Simulation summary

DFT (PBE) predicts that rhombohedral MgZnO2 (R-3m) has a cell parameter a of 3.042 angstrom, a unit-cell edge length c of 14.81 angstrom, a mass per unit volume of 5.106 g/cm^3, an average nearest-neighbor distance of 2.136 angstrom and a minimum distance between any two atoms of 2.124 angstrom.